When a lithium–silicon defect pair (Li_Ga–Si_Ga) in wurtzite GaN in P6_3mc (charge +1, spin 1, about C1 symmetry, nucleus: Ga with 4 N at 1.92 to 1.98 Å, 1.94 Å from the atom with the most spin) is calculated with r2SCAN on HSE06 geometries, the ⁶⁹Ga quadrupolar coupling constant CQ is -14.2 MHz and the Voronoi spin population of the atom is -0.006 electrons.